Calculated properties

| crystal | space group | case | method | result |
|---|---|---|---|---|
| Ga4B2P5Sb | P3m1 | neutral P-on-B antisite (site 2 of 2), 36-atom cell | DFT (PBE) | mean outward NN displacement Δr around the defect 0.029 Å; maximum displacement of a host atom from its unrelaxed position 0.339 Å |
| RuFe2Ni | P4/mmm | (110) surface, 6.3 Å film | DFT (PBE) | nearest-neighbor distance averaged over all atoms 2.473 Å; height difference between the highest and lowest nuclei in the film 4.332 Å; closest atom–atom distance 2.404 Å |
| NaLiCl2 | P4/mmm | neutral Cl vacancy defect (VCl) (next to 4 Li and 2 Na), 32 atoms per supercell | AM05 | total spin magnetic moment of the cell 1 μ_B; maximum site-projected spin moment 0.175 μ_B |
| Ba2CaWO6 | I4/m | neutral Ba vacancy, 30-atom cell | DFT (PBE) | total spin magnetic moment of the cell 2 μ_B; maximum site-projected spin moment 0.286 μ_B |